First-principles data

Crystal & Case & Theory & Remark & O 1s XPS binding energy shift (initial-state approximation) referenced to the mean of all O sites in the defect-free film [eV] & Defect-induced initial-state shift in the O 1s binding energy of the same atom [eV] \\
\hline
amorphous InGaZnO4 of low density (5.24 g/cm³) & O atom (bonded to 1 In, 1 Ga and 1 Zn; 3.26 Å from the defect) at an O vacancy holding one H (charge +1; as H on metal; the missing O was bonded to 1 Ga and 2 Zn; nearest metals Ga at 1.9 Å, Zn at 2.1 Å, Zn at 2.2 Å, Zn at 3.0 Å and Ga at 3.0 Å) & DFT (r2SCAN) & not checked against measurements; a learned potential made the glass; includes a lasting rearrangement of the glass; without the cell's charged background, about 0.2 eV higher per unit of positive charge; with the core hole its sign may differ & 0.00 & 0.46 \\